First-principles data

Calculations on monoclinic Al₂Te₃ (space group Cc) (P = 2 GPa) with GGA-PBEsol yield a lowest optical phonon at the zone centre (negative if imaginary) of 40.39 cm⁻¹.
Calculations on rhombohedral Mg₃S₃SeZn (space group R3m) (+1.5% equibiaxial strain in (112̄0), other strain components zero) with r2SCAN+D4 yield an energy relative to the unstrained cell of 4.408 meV/atom and a mean in-plane stress, positive in tension of 2.034 GPa.